LAK on r2SCAN geometries gives tantalum-doped Ga2O3 in the α (R-3c) phase (Ta on 6.25% of Ga sites, 2.6×10²¹ Ta atoms per cm³) (periodic dopants in the neutral charge state, lattice vectors of the r2SCAN-relaxed undoped host, spin-orbit effects omitted) (remark: not checked against measurements; dopant states pin the Fermi level, so the carrier count is an estimate) an average energy of the lowest majority-spin Ta d-like level in the conduction band referenced to the VBM of 4.76 eV, a bottom of the lowest majority-spin Ta d level in the conduction band, above the valence band edge of 4.67 eV, a top of the lowest Ta d level in the majority-spin channel of the conduction band above the valence band maximum of 4.84 eV, an electron filling of the lowest-lying majority-spin tantalum d level within the conduction band of 87 % and a PDOS weight on Ta of the lowest majority-spin Ta-d conduction-band level of 76 %.